Simulation summary

crystal, space group, case, theory, result
monoclinic Fe2Se3S, "Pc, No. 7", metal: Al, r2SCAN+rVV10, reduction limit against Al 0.79 V; capacity for Al of the first step of reduction 141 mAh/g
orthorhombic PF3, "Pnma, No. 62", -, HSEsol, calculated band gap 7.31 eV
Cs2NaNi3RhTe6, R-3m, "temperature: 300, bands: hse06, carriers: holes, doping: 19", "strained cells' levels (r2SCAN, without spin-orbit coupling)", holes' deformation potential 1.8 eV
tetragonal In4PH4I5, "P-4, No. 81", -, r2SCAN+rVV10, density 4.78 g/cm³; cohesive energy 2.51 eV/atom
hexagonal potassium zinc phosphide KZnP, "P63/mmc, No. 194", -, r2SCAN+rVV10, density 3.16 g/cm³; energy above competing phases -103 meV/atom; cohesive energy 2.63 eV/atom
triclinic MoO3·H2O, "P1, No. 1", -, r2SCAN+rVV10, shear modulus 21 GPa; Young's modulus 53 GPa
Cu3GeTa3O11, R-3c, -, r2SCAN+U, bulk modulus 221 GPa
orthorhombic MgZnB24C4, "Imm2, No. 44", temperature: 300, Boltzmann equation in r2SCAN, "mean lattice thermal conductivity in r2SCAN at 300 K 16.7 W/(m K); lattice thermal conductivity in its worst direction at 300 K by the Boltzmann equation in r2SCAN 8.74 W/(m K); ratio of the best direction's lattice thermal conductivity to the worst's at 300 K by the Boltzmann equation in r2SCAN 2.63; mean width of the phonons, as a share of their frequency, at 300 K by the Boltzmann equation in r2SCAN 1.36 %; share of the lattice thermal conductivity that is tunnelling between modes at 300 K by the Boltzmann equation in r2SCAN 3.42 %"
tetragonal PbGeO4, "I41/a, No. 88", -, r2SCAN, density 8.42 g/cm³; energy above competing phases 79 meV/atom; cohesive energy 4.34 eV/atom
SrPtBi, F-43m, -, r2SCAN, contrast of the reflectance between polarisations at 633 nm 0 points; redness a* less yellowness b* 8.0
tetragonal scandium aluminum arsenide ScAl7As, "P4/nmm, No. 129", -, r2SCAN, calculated band gap 0.00 eV
monoclinic lutetium bismuth oxide LuBi3O6, "P21/c, No. 14", -, r2SCAN, formation energy -1.87 eV per atom